Computed values

| Formula | Space group | Case | Method | Remark | Result |
|---|---|---|---|---|---|
| ordered GaTe0.5Se0.5 | P63mc | +3% biaxial strain in the (0001) plane | DFT (LDA) | - | energy relative to the unstrained structure 13.08 meV/atom; average of the two in-plane principal stresses (tension taken as positive) 2.636 GPa |
| mohite (Cu2SnS3) | - | +2.4% biaxial strain in the (001) plane, other dimensions held | WC | - | energy relative to the unstrained structure 12.48 meV/atom; average of the two in-plane principal stresses (tension taken as positive) 3.971 GPa |
| Bi2WO6 | Cmce | -1% uniaxial strain along [001] | PET-OMat-S (machine-learned potential) | - | energy relative to the unstrained structure 0.840 meV/atom; longitudinal stress in uniaxial tension (+) or compression (−) -1.891 GPa |
| A15 Mo3Os | Pm-3n | +1.2% biaxial strain in the (001) plane | PET-OMat-S (machine-learned potential) | - | energy relative to the unstrained structure 6.371 meV/atom; average of the two in-plane principal stresses (tension taken as positive) 5.592 GPa |
| Mn3Fe3Sn2N2 | P-4m2 | +1.6% biaxial strain in the (100) plane, other dimensions held | PET-OMat-S (machine-learned potential) | - | energy relative to the unstrained structure 4.749 meV/atom; average of the two in-plane principal stresses (tension taken as positive) 4.034 GPa |
| MnFeNi2 | Pmmm | +0.8% biaxial strain in the (001) plane | MEAM (force field) | not the ground state | energy relative to the unstrained structure 1.361 meV/atom; average of the two in-plane principal stresses (tension taken as positive) 2.339 GPa |
| CuAlAsCl | R3m | -1.2% biaxial strain in the (0001) plane | PET-OMat-S (machine-learned potential) | - | energy relative to the unstrained structure 2.228 meV/atom; average of the two in-plane principal stresses (tension taken as positive) -1.364 GPa |
| ordered Si0.5Ge2.5N4 | Pm | -0.8% biaxial strain in the (001) plane | DFT-PBE | - | energy relative to the unstrained structure 2.005 meV/atom; average of the two in-plane principal stresses (tension taken as positive) -2.846 GPa |
| 4H-SiC | P63mc | +1.5% biaxial strain in the (0001) plane, other dimensions held | Vashishta (force field) | - | energy relative to the unstrained structure 7.537 meV/atom; average of the two in-plane principal stresses (tension taken as positive) 7.341 GPa |
| CsScMo2O8 | P-3m1 | -0.5% uniaxial strain along [1-100] | DFT (r2SCAN) | - | energy relative to the unstrained structure 0.099 meV/atom; longitudinal stress in uniaxial tension (+) or compression (−) -0.335 GPa |
| MoSeTe | R3m | +3% shear strain between [1-100] and [0001] | SevenNet-0+D3(BJ) (machine-learned potential) | - | energy relative to the unstrained structure 0.704 meV/atom; shear stress component 0.359 GPa |
| KAlMo2O8 | P-3m1 | -1.2% biaxial strain in the (0001) plane | DFT-PBE | - | energy relative to the unstrained structure 2.705 meV/atom; average of the two in-plane principal stresses (tension taken as positive) -2.012 GPa |
| Li2NbBiO6 | R-3 | +1.5% biaxial strain in the (0001) plane | DFT-PBE | - | energy relative to the unstrained structure 2.907 meV/atom; average of the two in-plane principal stresses (tension taken as positive) 2.783 GPa |
| SrIn2P2 | P63/mmc | +1.5% uniaxial strain along [0001] | MACE-MPA-0 (machine-learned potential) | - | energy relative to the unstrained structure 1.505 meV/atom; longitudinal stress in uniaxial tension (+) or compression (−) 1.201 GPa |
| ordered Hf0.75Zr0.25O2 | Amm2 | +1.5% biaxial strain in the (001) plane | SevenNet-0+D3(BJ) (machine-learned potential) | - | energy relative to the unstrained structure 8.537 meV/atom; average of the two in-plane principal stresses (tension taken as positive) 8.108 GPa |
| Sc2MnSe4 | Fd-3m | -3% uniaxial strain along [001] | SevenNet-l3i5 (machine-learned potential) | - | energy relative to the unstrained structure 2.435 meV/atom; longitudinal stress in uniaxial tension (+) or compression (−) -0.984 GPa |